Task: estimate the LDA result for ScAu2In (space group Fm-3m) (compare: mixture).
Answer: calculated LDA band gap 0.00 eV